Q: What does r²SCAN give for an ordered Cu2Te2.5Se0.5(100) slab (Pmmn)?
A: The surface formation energy is 0.23 J m⁻².

Q: What does r²SCAN give for a Mg16Hf7TcO32(100) slab (C2/m)?
A: The surface formation energy is 1.17 J m⁻².

Task: estimate the r²SCAN result for the (11-20) surface of La8ZrTi7Sb8O48 (P312).
Answer: surface formation energy 1.54 J m⁻²

Task: estimate the r²SCAN result for a Sm2C2Te(10-1) slab (C2/m).
Answer: surface formation energy 0.61 J m⁻²

Q: What does r²SCAN give for a Ti3CuN(130) slab (Cmcm)?
A: The surface formation energy is 2.07 J m⁻².

Task: estimate the r²SCAN result for a Ta2TcOs(111) slab (Fm-3m).
Answer: surface formation energy 3.02 J m⁻²

Task: estimate the r²SCAN result for an Ag2GaAlS4(110) slab (I-4).
Answer: surface formation energy 0.52 J m⁻²

Q: What does r²SCAN give for a Zr4CuSi(110) slab (P4/mcc)?
A: The surface formation energy is 2.02 J m⁻².

Q: What does r²SCAN give for a Li3LaPd2(10-1) slab (C2/m)?
A: The surface formation energy is 0.70 J m⁻².

Task: estimate the r²SCAN result for the (100) surface of Pr3Sn (Pm-3m).
Answer: surface formation energy 0.85 J m⁻²

Task: estimate the r2SCAN+rVV10 result for the (11-1) surface plane of lanthanum orthoantimonate (LaSbO4) (P21/c).
Answer: surface formation energy 1.05 J m⁻²

Task: estimate the r2SCAN+rVV10 result for a Zr3AlN(001) slab (Cmcm).
Answer: surface formation energy 2.19 J m⁻²

Q: What does r²SCAN give for a La2Ti3O9(310) slab (C2/m)?
A: The surface formation energy is 1.05 J m⁻².

Task: estimate the r²SCAN result for the (20-1) surface plane of Pt8(SO4)7(SeO4) (C2).
Answer: surface formation energy 0.54 J m⁻²

Task: estimate the r²SCAN result for a CsYCdSe3(011) slab (Cmcm).
Answer: surface formation energy 0.37 J m⁻²

Task: estimate the r²SCAN result for a HfIrCu(112) slab (Cmcm).
Answer: surface formation energy 2.12 J m⁻²